Ga–O scission in Ga2O3 by NH2OH(aq) (attacking atom: O, cluster model: Ga(OH)2(H2O)-OGa(OH)2(H2O)), with 3 extra explicit water molecules and 1 M etchant, route where the new group first attaches to the metal | ωB97M-V/SMD//B3LYP-D4 (remark: this method missed its lab check; the metal has fewer neighbors than in many solids, so may react far more easily than its film; the metal may hold too few waters; ωB97M-V's barriers on metals are below measured ones; forms with a further bridge, which can be much lower, were left out) | activation free energy at 25 °C (largest rise from the reactants or any earlier minimum) 29.9 kJ/mol | log10(k_Eyring/s⁻¹) per bond at 25 °C with 1 mol/L etchant 7.6
monoclinic-phase (P21/c) Hf0.5Zr0.5O2 (001) capacitor with shorted Ta-terminated TaN(111) top and bottom electrodes, 8 cation planes thick, ordered alloy, clamped to the polar phase's lattice, twofold axis a along the polar phase's long axis, rock-salt TaN strained to fit the film, abrupt single-domain model, at the wider of its two interfaces | r2SCAN+rVV10 (remark: not checked against measurements; the film reconstructed here) | number of contacts from film Zr to electrode Ta, normalized by interface area 13.9 per nm² | shortest Zr(film)–Ta(electrode) distance 2.90 angstrom | ⟨d⟩ of Zr(film)–Ta(electrode) contacts 3.40 angstrom
gas-phase ligand exchange SiH2(CH3)(N(CH3)2) + BH3 → SiH3N(CH3)2 + BH2CH3 | ωB97M-V//ωB97X-D3(BJ) | Eckart κ(T) for the highest transition state at T = 100 °C 1 | Eckart κ(T) for the highest transition state at T = 200 °C 1 | Eckart κ(T) for the highest transition state at T = 300 °C 1 | Eckart κ(T) for the highest transition state at T = 400 °C 1
gas-phase ion-pair formation e⁻ + Pt(vtms)(CO)2 → Pt(vtms)(CO)⁻ + CO⁺ + e⁻, vtms: vinyltrimethylsilane | B2GP-PLYP-D3(BJ)//ωB97X-D3(BJ) (remark: not checked against measurements) | thermodynamic threshold (T = 0 K) 14.53 eV
β-Ga2O3 (C2/m), Al on Ga's site next to Si on Ga's site, charge +1, at a 6-fold site of Ga and a 4-fold site of Ga, Cs symmetry, local vibrational mode: the 2nd highest of 4 | r2SCAN | kinetic energy distribution (KED) fraction for the Si atom in the defect 0.40 | mode kinetic energy fraction on O at 1.65 Å from the defect Si atom (higher value of 2 such neighbors) 0.28 | kinetic energy distribution (KED) fraction for the more weakly contributing of 2 O atoms located 1.65 Å from the defect Si 0.24
initially clean buckled-dimer Si(100)-p(2×2) with 10.2 Cl atoms added per nm², one impact of a neutral 15 eV Ar atom, impact along the surface normal, aimed at 0.1 Å from the centre of the broadest gap between the top-lying atoms, b = 0.29 Å relative to Cl 1.1 Å below the top and b = 0.60 Å relative to Si 3.0 Å below the top, slab at 0 K, depths from the host's highest atom, sign negative above it | r2SCAN molecular dynamics (remark: one trajectory, not a mean) | potential energy change at 89.6 fs 8.71 eV | potential energy change at 128.6 fs 10.18 eV | potential energy change at 206.6 fs 8.35 eV | potential energy change at 284.6 fs 8.07 eV | potential energy change at 323.6 fs 7.78 eV | potential energy change at 407.6 fs 6.47 eV
atomic H on the Si-terminated hexagonal MoSi2(10-11) surface, 1.4 H/nm², most stable site | RPBE on rescaled rev-vdW-DF2 geometries (remark: the same calculation in rev-vdW-DF2 missed its lab check on pure metals) | dissociative adsorption energy of gaseous H2 per H atom (negative for exothermic adsorption) -0.32 eV
TiSi2 (Fddd), P on Si's site near Si on Ti's site, lattice parameters ordered a < b < c | RPBE (remark: not checked against measurements) | formation energy relative to that of off-center P on Ti's site -0.31 eV
α-quartz SiO2, O vacancy next to a C-for-O substitution, M_tot = 1 μ_B at q = -1, M_tot = 0 μ_B at q = -2 | r2SCAN | generalised configuration coordinate offset ΔQ between the -1 and -2 charge states 2.18 amu^½ Å | largest atom displacement on changing charge state, -1/-2 0.29 angstrom
A-type La2O3, Ag-for-La substitution, chemical potentials referenced to the elemental phases | HSE06 (remark: a lower state may be missing; a hybrid suits this metal reservoir poorly; not checked against measurements) | formation energy E_f of the defect with charge -4 for a Fermi level at the top of the valence band 22.24 eV
gaseous 1,2,4,5-C6H2F4, name: 1,2,4,5-tetrafluorobenzene | binary-encounter-Bethe (BEB) theory on G0W0 levels//ωB97X-D3(BJ) (remark: this method missed its lab check) | maximum total electron-impact ionization cross section 15.3 Å²
NbH2F3 + AlH3 → NbH3F2 + AlH2F TS (ligand exchange, gas phase), on the singlet potential energy surface | ωB97X-D3(BJ) | imaginary frequency magnitude 229 cm⁻¹ | Nb–Al bond length (additional bond between the reactants) 2.81 angstrom | Mayer bond order for the additional inter-reactant Nb-Al bond 0.39 | H–Al bond length (additional bond between the reactants) 1.88 angstrom | Mayer bond order for the additional inter-reactant H-Al bond 0.27 | q_Hirshfeld (first reactant fragment) 0.01 e